Simulation summary

According to DFT-PBEsol, grain boundary diffusion of C in bcc Mo along the Σ5(210)[001] symmetric tilt boundary (remark: the same calculation in r2SCAN missed its lab check) has a segregation energy relative to the most stable site in bulk Mo (negative = favourable) of -2.34 eV.